Computed values

According to r2SCAN+rVV10, Br incorporated on the Te sublattice (next to 3 Sc) in Sc2GeSb2Te7 (#164) (1 in 21) has a lattice constant a of 4.189 angstrom, a c-axis length of 24.19 angstrom, an average distance from the dopant site to its 3 nearest neighbors of 2.808 angstrom and a per-atom volume change ΔV/V0 of -0.558 %.